tetragonal Ga2PSb in P-4m2, under +1% of biaxial strain in the (001) plane / DFT-PBEsol / lattice constant a: 4.117 Å / lattice constant c: 5.741 Å
C3Si in P3m1, As substituting for Si, 1 in 9 / DFT-PBEsol / calculated widest gap near the Fermi level: 0.821 eV / calculated gap between filled and empty levels: 0.000 eV
GaP in R-3m, (0001) surface, 6.4 Å film / DFT (r2SCAN) / surface energy: 0.93 J/m²; vs expt.: GaP (F-43m): surface energy = 2 J/m² (single crystal, (111) face, indentation bend fracture)
(11-20)-oriented rhombohedral LaCo2Ge surface in R-3m, 4.0 Å film / DFT (LDA) / work function: 3.64 eV
vacancy-ordered double perovskite Rb2PtCl6 in Fm-3m, neutral Pt vacancy, 36-atom cell, from the pure elements / DFT (LDA) (remark: doubtful: it includes the strain energy of another functional's geometry) / formation energy: 5.57 eV
(110)-oriented orthorhombic TiMoSi4 surface in F222, 4.0 Å film / DFT-PBEsol / density of states within about 0.2 eV of the Fermi level: 0.610 states/eV per atom
lonsdaleite (C) in P63/mmc, (0001) surface, 12.5 Å film, hydrogen-capped / GLLB-SC / calculated band gap: 5.54 eV; vs expt.: bulk C (diamond, Fd-3m): band gap = 5.33 eV (indirect)
rhombohedral Al2TeSe in R3m, two-dimensional structure, 4 layers / hybrid DFT (HSE06) (remark: doubtful: the run may have ended in a false, metastable or unconverged electronic or spin state) / calculated smallest direct gap: 2.086 eV
tetragonal CoNi2Cu2 in I4/mmm / EAM (force field) / bulk modulus: 142 GPa
tetragonal LaOBiS2, two-dimensional structure, 2 layers / PBE+D3(BJ) / electron affinity: 4.50 eV
(010)-oriented monoclinic Cu2InAlO4 surface in C2/m, 4.6 Å film / DFT-PBEsol / ionization energy: 4.75 eV
orthorhombic LiCuBr2 in Pmn21, Cd substitutional on Cu (Cd_Cu), 25% Cd / DFT (r2SCAN) (remark: doubtful) / calculated widest gap near the Fermi level: 0.430 eV